Within r²SCAN, Mn2GeSi in P21 is found to have a bulk modulus K of 142 GPa.
Within r²SCAN, TaTi₂B₆(11-21) surface in #191 is found to have a work function of 4.53 eV.